Al3 Pd4 Zr1 (R-3m) | r2SCAN meta-GGA | mean Bader atomic volume of zirconium 14.0 Å³ | mean Bader atomic volume of palladium 22.3 Å³ | mean Bader atomic volume of aluminum 7.2 Å³